DFT results

With MN15-L, we obtain for Zn₃Se₂Te in I4̄m2 a theoretical smallest direct gap of 1.681 eV.
With DFT (r2SCAN), we obtain for Na₂Al₂As₃ in P2₁/c (biaxially strained by -2.4% in the (010) plane) a theoretical smallest direct gap of 1.537 eV.
Calculations on Ba₂LaSbO₆ in R3̄ with HSE06@PBE yield a theoretical smallest direct gap of 5.936 eV.
Calculations on PdPtGe2S6 in Cm (on the lattice of PdPtSi2S6) with vdW-DF-C09 yield a theoretical smallest direct gap of 1.188 eV.
Calculations on Cd₂Hg₄S₃Se₃ in Cm (biaxially strained by -2.4% in the (100) plane) with hybrid DFT (HSE06) yield a theoretical smallest direct gap of 0.524 eV.
With HISS, we obtain for tetragonal lead titanate in P4mm a theoretical smallest direct gap of 4.475 eV and a hole mass (harmonic mean over directions) of 0.544 m_e.
Calculations on magnesium orthotitanate in Imma (biaxially strained by -2.4% in the (010) plane) with hybrid DFT (HSE06) yield a theoretical smallest direct gap of 5.117 eV, an energy relative to the unstrained cell of 12.19 meV/atom and a mean in-plane stress, positive in tension of -7.431 GPa.
Calculations on Pb₂SnHf₃O₉ in Cmmm with evGW@r2SCAN yield a theoretical smallest direct gap of 2.852 eV and a median energy of the optical transitions of 6.645 eV.